{"compound": "Lu5Sn3O", "space_group": "No. 193", "method": "r²SCAN", "Lu 5d partial density of states at the Fermi level per eV per Lu atom": 0.47, "Lu 4f partial density of states at the Fermi level per eV per Lu atom": 0.001, "Sn 5s partial density of states at the Fermi level per eV per Sn atom": 0.004, "Sn 5p partial density of states at the Fermi level per eV per Sn atom": 0.052, "O 2p partial density of states at the Fermi level per eV per O atom": 0.034}
{"compound": "MgMn3F8", "space_group": "No. 221", "method": "r2SCAN+U shifted to the HSE06 gap", "lowest photon energy with direct absorption coefficient α_dir ≥ 10 μm⁻¹ [eV]": 7.78, "linear absorption coefficient (direct transitions, 589 nm) [per μm]": 0.00, "ideal PCE at 0.5 μm absorber thickness (direct transitions only) [%]": 0.0}
{"compound": "C8H18Cl6N10P6", "space_group": "No. 2", "method": "r2SCAN+rVV10", "electron mass 13° off the [110] direction [m₀]": 1.3, "me* (13° from c*) [m₀]": 3.9, "electron mass 3° off the [1−10] direction [m₀]": 19}
{"compound": "Rb3PbCl5", "space_group": "No. 62", "method": "r2SCAN+rVV10 shifted to the HSE06 gap", "refractive index n (λ → ∞)": 1.76, "clamped-ion dielectric permittivity ε(∞)": 3.09, "refractive index n (λ = 589 nm)": 1.79, "double refraction at long wavelengths": 0.024, "birefringence value (Δn) at λ = 589 nm": 0.028, "Abbe no.": 31}
{"compound": "La2MnSnO6", "space_group": "R-3", "method": "r2SCAN+U", "separation of the two highest valence bands in the VBM spin channel [eV]": 0.32}
{"compound": "CsNaZrSe3", "space_group": "No. 63", "method": "HSE", "calculated energy gap [eV]": 2.24}
{"compound": "Ca3SiO", "space_group": "Pnma", "method": "r2SCAN shifted to the HSE06 gap", "calculated absorption onset relative to the band gap [eV]": 0.01, "lowest photon energy with direct absorption coefficient α_dir ≥ 10 μm⁻¹ [eV]": 1.21, "linear absorption coefficient (direct transitions, 589 nm) [per μm]": 24, "ideal PCE at 0.5 μm absorber thickness (direct transitions only) [%]": 19.3}
{"compound": "TmRu3B2", "space_group": "No. 191", "method": "r²SCAN", "formation energy per atom [eV/atom]": -0.53}
{"compound": "Hg3TaSe2F6", "space_group": "No. 12", "method": "r2SCAN+rVV10", "formation energy per atom [eV/atom]": -2.06}
{"compound": "Y4CNS2", "space_group": "No. 164", "method": "r²SCAN", "bare plasma frequency ωpl [eV]": 3.09, "Fermi-surface rms average of vF [×10⁵ m/s]": 5.16, "resistivity–mean free path product (ρλ) [×10⁻¹⁶ Ω m²]": 27.6, "lowest plasma frequency ωp [eV]": 1.08, "maximum plasma energy ħω_p [eV]": 3.71, "best-axis ρλ [×10⁻¹⁶ Ω m²]": 19.7}
{"compound": "Rb2UPo3", "space_group": "No. 12", "method": "r2SCAN+rVV10", "closest U–Po contact distance [Å]": 3.18, "closest Rb–Po contact distance [Å]": 3.54}
{"compound": "CeHO", "space_group": "No. 166", "method": "r²SCAN", "electron density-of-states effective mass [m₀]": 8.0, "effective density of states in the conduction band at room temperature [per cm³]": 5.6e+20, "spacing of the two lowest conduction bands in the spin channel of the CBM [eV]": 0.02, "effective mass (holes) [m₀]": 8.4, "m*_DOS,h [m₀]": 9.1, "NV (300 K) [per cm³]": 6.9e+20}